First-principles data

[r²SCAN] hexagonal CoNpP (space group P-6m2): formation energy = -0.9 eV per atom
[r2SCAN+U] orthorhombic ScFeF6 (space group Imma): formation energy = -3.4 eV per atom
[r²SCAN] Na2RuNbO6 (space group Fm-3m): formation energy = -2.0 eV per atom
[r2SCAN+U] cubic manganese monoxide (space group Fm-3m): formation energy = -2.0 eV per atom [expt.: MnO (cubic, Fm-3m): formation enthalpy -385 kJ/mol (298 K)]
[r²SCAN] cubic ZnZr (space group Pm-3m): formation energy = -0.3 eV per atom
[r2SCAN+rVV10] tetragonal monopotassium arsenate (space group I4cm): formation energy = -1.5 eV per atom [expt.: KH2AsO4 (I-42d): formation enthalpy -271.2 kcal/mol (298 K)]
[r²SCAN] tetragonal ZnCoGe (space group P4/nmm): formation energy = 0.0 eV per atom
[PBE] CaPd2O4 (space group I41/a): formation energy = -1.2 eV per atom